Ag₂LiGaF₆ [#225] | SevenNet-0 (machine-learned potential) (remark: without LO-TO splitting) | highest zone-center phonon frequency 539 cm⁻¹
K₂HfH₆ [#189], (0001) plane strained biaxially by +0.5% | DFT (PBEsol) (remark: without LO-TO splitting) | highest zone-center phonon frequency 1398 cm⁻¹
Al5AsSb4 [Imm2], at 1 GPa | r2SCAN meta-GGA | lowest optical phonon at the zone centre (negative if imaginary) 58.49 cm⁻¹ | mean lattice thermal conductivity at 300 K 36.91 W/(m K) | mean lattice thermal conductivity at 300 K with a single isotope of each element 37.78 W/(m K)
Na2SrPbI6 [R3] | MACE-MPA-0 (machine-learned potential) | lowest optical phonon at the zone centre (negative if imaginary) 31.69 cm⁻¹